Simulation summary

Compound; Symmetry; System; Theory; N(E) within ~0.4 eV of E_F [states/eV per atom]
Hf2CoCu3Al2; P3m1; Cd substituting for Cu (next to 3 Al, 3 Co, 1 Cu and 4 Hf), 1 in 12; PBEsol; 0.497